Computed values

Task: estimate the hybrid DFT (HSE06) result for substitutional C on the N site (C_{N}) in aluminium nitride (charge +2, spin 1/2, about Cs symmetry, nucleus: Al with 3 N at 1.84 to 1.89 Å and 1 C at 2.30 Å, 2.3 Å from the atom with the most spin, mean of 2 alike) (remark: this charge is never the stable one; the ground state is unsure; the isotropic part lacks core polarization).
Answer: a_iso(²⁷Al) 25.2 MHz and axial hyperfine coupling constant b of ²⁷Al with A∥ = a + 2b 8.32 MHz

Q: What does DD-PBE0 on HSE06 geometries give for substitutional Sb on the Al site (Sb_{Al}) in corundum (aluminum(III) oxide) (charge -1, spin 1/2, about C3 symmetry, nucleus: Al with 6 O at 1.85 to 2.00 Å, 4.63 Å from the atom with the most spin, mean of 3 alike) (remark: the isotropic part lacks core polarization)?
A: The a_iso(²⁷Al) is 4.92 MHz and the axial hyperfine coupling constant b of ²⁷Al with A∥ = a + 2b is 0.52 MHz.